DFT results

Within r2SCAN+SOC, Ga replacing In in In1 Sn1 (P-6m2) (1 in every 18 substituted) (remark: doubtful) is found to have a density of states within about 0.4 eV of the Fermi level of 0.458 states/eV per atom.

Within optB86b-vdW, Ag1 Cu4 Ti3 (Pmm2) is found to have a density of states within about 0.4 eV of the Fermi level of 0.836 states/eV per atom.

A neutral N-site vacancy (next to 3 Ca and 3 Nb) in Ca4 Hf1 N8 Nb3 (R-3m) (32-atom supercell) was studied in HISS, where its density of states within about 0.4 eV of the Fermi level equals 0.241 states/eV per atom.

Within r2SCAN+SOC, Te replacing S (next to 3 Nb) in a sheet of Nb2 Ni1 S4 Se2 (1 in every 12 substituted) is found to have a density of states within about 0.4 eV of the Fermi level of 0.192 states/eV per atom.

Within hybrid DFT (HSE06), Rh2 Ru1 Ta1 (P4/mmm) is found to have a density of states within about 0.4 eV of the Fermi level of 0.495 states/eV per atom.

Co3Ag2 (P3m1) was studied in DFT (PBEsol), where its density of states within about 0.4 eV of the Fermi level equals 0.898 states/eV per atom, its spin polarisation near the Fermi level equals -58.95 % and its largest spin moment on one atom equals 1.793 μB.

Within WC, Cd replacing Cu (site 2 of 5) in Ag4 Co3 Cu5 (P3m1) (20% Cd-doped) is found to have a density of states within about 0.4 eV of the Fermi level of 0.597 states/eV per atom, a spin polarisation near the Fermi level of -48.98 % and a largest spin moment on one atom of 1.717 μB.

Within DFT (PBEsol), the neutral Cu self-interstitial in Ag4 Cu3 (R3m) (28-atom supercell) is found to have a density of states within about 0.4 eV of the Fermi level of 0.283 states/eV per atom.